At the r2SCAN+rVV10 level, indium monotelluride (InTe) [R3m, #160] shows an energy separation between the two highest valence bands of 0.98 eV.

According to DFT (r2SCAN), skutterudite iridium triantimonide has an energy separation between the two highest valence bands of 1.09 eV.

According to r2SCAN+rVV10, Sr3PbS4 [Pmmm, #47] has an energy separation between the two highest valence bands of 0.97 eV.

According to DFT (r2SCAN), Ba3HfTi2O9 [P-3m1, #164] has an energy separation between the two highest valence bands of 0.00 eV.